DFT results

Lu2O2(O2) [C2/m], (010) surface, ending in LuO2 over LuO2, from the bulk band edges by r²SCAN -> VBM depth below vacuum 4.85 eV
Na3LiP2O7 [C2221], (010) surface, terminated by Li over a half-occupied layer of Na and 2 O, from the bulk band edges by HSE -> VBM depth below vacuum 6.47 eV
Ca3Si2P4 [P21/c], (100) surface, terminated by Ca (out of CaSi) over a half-occupied layer of P, Si, 2 Ca, Si (out of CaSi) and P, from the bulk band edges by HSE -> VBM depth below vacuum 2.00 eV
Si2ON2 [Cmc21], (010) surface, terminated by 2 N over 2 Si, from the bulk band edges by HSE -> VBM depth below vacuum 7.83 eV
C26H22Bi2Br6S4 [P-1], (-113) surface, ending in H over H2S, from the bulk band edges by HSE -> VBM depth below vacuum 6.20 eV
botallackite (Cu2(OH)3Cl), (001) surface, terminated by Cl over H, from the bulk band edges by HSE -> VBM depth below vacuum 6.86 eV
BeCdSi2As4 [I-4], (110) surface, terminated by CdSiAs2 over As, from the bulk band edges by HSE -> VBM depth below vacuum 5.33 eV
Na2Mn(NH2)4 [P21/c], (010) surface, terminated by a half-occupied layer of H over H, H, N, H, N, Na, H, Mn, N, NaH, H, N, H, H, N, H, NaH, N, Mn, H, Na, N, H, N, H, H, 2 H and H, from the bulk band edges by HSE -> VBM depth below vacuum 4.32 eV
fibrous red P [P-1], (-221) surface, terminated by P (out of 6 P) over 3 P (out of 7 P), 4 P, 4 P (out of 7 P), 5 P (out of 6 P) and 8 P, from the bulk band edges by r2SCAN+rVV10 -> VBM depth below vacuum 5.77 eV
corundum-type Ga2O3, (10-11) surface, terminated by O over Ga, from the bulk band edges by r²SCAN -> VBM depth below vacuum 8.35 eV
Bi2(SO4)3 [R-3], (01-12) surface, ending in O over O, O, O and 2 S, from the bulk band edges by r²SCAN -> VBM depth below vacuum 7.95 eV
BaSr2ZnO4 [Cmcm], (001) surface, terminated by a half-occupied layer of BaZnO over O, from the bulk band edges by HSE -> VBM depth below vacuum 4.96 eV
Ga2V2O7 [C2/c], (10-1) surface, ending in 2 O over V (out of GaV), Ga (out of GaV) and O, from the bulk band edges by r2SCAN+U -> VBM depth below vacuum 5.92 eV
K3SbSe3 [P213], (110) surface, ending in Se over K, from the bulk band edges by r2SCAN+rVV10 -> VBM depth below vacuum 5.14 eV
Sr3Ta2O8 [C2/c], (110) surface, ending in SrO2 over O, from the bulk band edges by HSE -> VBM depth below vacuum 5.69 eV
FeP3O11 [C2/c], (010) surface, ending in O (out of PO3) over 2 O, 2 O (out of PO3), 2 P, half a plane of O, 2 O, PO (out of PO3), 2 O, 2 Fe, 2 O, 2 O, PO2 (out of PO3) and 2 P, from the bulk band edges by r2SCAN+U -> VBM depth below vacuum 9.95 eV